DFT results

| Formula | System | Theory | r$_{min}$(Ag–Si) measured from the solute [angstrom] | r$_{min}$(Ag–Co) measured from the solute [angstrom] | Bader charge of the Ag solute [e] | Atomic volume of the Ag solute (Voronoi) [Å3] |
|---|---|---|---|---|---|---|
| Ag replacing Si at the Σ11 (113)[1$\bar{1}$0] STGB in fluorite-structure CoSi$_2$ | site of lowest segregation energy, one solute atom per 0.94 nm² | DFT-r2SCAN | 2.46 | 2.58 | -0.15 | 16.8 |